Cd2Hg8SeS3Te6 [Pm] by HSE06 (remark: doubtful: it includes the strain energy of another functional's geometry) → energy of mixing from CdHg4Se2Te3 and CdHg4S2Te3 in the R3m structure 0.120 meV/atom